DFT results

CaZnAl6 (P4/mmm) / DFT-PBEsol / lowest optical phonon at the zone centre (negative if imaginary): 49.22 cm⁻¹ / resistivity from phonons at 300 K (in the basal plane): 24.97 μΩ cm / resistivity from phonons at 300 K (along c): 37.34 μΩ cm / electron-phonon coupling constant λ: 0.509 / electrons' mean free path at 300 K: 7.120 nm
Ge1 Nb1 Ta1 (Fmmm), under uniaxial strain of -1% in the [001] direction / hybrid DFT (HSE06) / lowest optical phonon at the zone centre (negative if imaginary): 29.36 cm⁻¹
Cu2 In2 Mg1 S5 (Cm), ε_biax = +4.5% in the (010) plane, all other strains zero / DFT (r2SCAN) / lowest optical phonon at the zone centre (negative if imaginary): 46.46 cm⁻¹
Cd1 Zr5 (Cmmm) / DFT-PBEsol / lowest optical phonon at the zone centre (negative if imaginary): 104.3 cm⁻¹
Ba1 Te2 Y1 (R-3m) / DFT-PBEsol / lowest optical phonon at the zone centre (negative if imaginary): 91.49 cm⁻¹ / resistivity from phonons at 300 K (in the basal plane): 25.79 μΩ cm / resistivity from phonons at 300 K (along c): 30.48 μΩ cm / electron-phonon coupling constant λ: 0.291 / electrons' mean free path at 300 K: 8.281 nm
Al3 Mn2 Ni1 (P4/mmm) / MACE-MPA-0 (machine-learned potential) / lowest optical phonon at the zone centre (negative if imaginary): 126.0 cm⁻¹
Br2 K3 N4 Na1 (Cm), same cell size and shape as K3NaN4Cl2 / DFT-PBEsol / lowest optical phonon at the zone centre (negative if imaginary): 56.80 cm⁻¹
MnCo2FeN (P4/mmm) / DFT-PBEsol / lowest optical phonon at the zone centre (negative if imaginary): 99.73 cm⁻¹